## amorphous-phase InGaZnO4, Ga atom (bonded to 4 O at 1.80 to 1.89 Å), non-defective cell, melt-quench realization 6
r2SCAN with semicore states results
remark: such values missed their lab check; a learned potential made the glass
C_Q (e²qQ/h) of ⁷¹Ga: -20.0 MHz